First-principles data

We ran r²SCAN on cubic perovskite potassium magnesium trifluoride (strained +3.38% in shear between [001] and [110]) and found that its mean nearest-neighbour distance is 2.143 Å, its shortest Mg–X distance (X in the first shell) is 1.985 Å and its first-shell Mg bond distance (max.) is 1.986 Å.
When YSc₂InN₄ (Pmm2, No. 25) (biaxial ε_∥ = +1%, (010) plane) is calculated with r²SCAN, the first-shell Sc bond distance (max.) is 2.315 Å and the ε_⊥ (normal to the (010) plane) is -0.674 %.
When zinc-blende SiGe (F-43m, No. 216) is calculated with HSE, the cell volume per atom is 21.4 A^3/atom.
When Cd₂Al₂O₅ (R3m, No. 160) is calculated with SCAN+rVV10, the electron band mass is 0.26 m_0.